DFT results

r2SCAN predicts that Ti₅MnSb₃ (P6₃/mcm, #193) has a shear modulus G of 58 GPa and a Young modulus of 148 GPa.